Calculated properties

DFT-PBEsol gives the band of the O-H stretch of weakly hydrogen-bonded OH bonded to Si (the higher in wavenumber of 2 such; 2 modes per cell) at the reacting site after the step Sn-O-H* + HfCl4 → Sn-O-HfCl3* + HCl (earlier: SnCl4 binds at O-H and loses Cl as HCl, then H2O replaces the grafted group's Cl with OH, releasing HCl (three times)) on SiO2(101) (α-cristobalite, 4.9 single silanols/nm²) (1.6 nm² cell) (remark: not checked against measurements; the product may have lower forms) a surface-normal component of the infrared intensity per cell of 19 km/mol.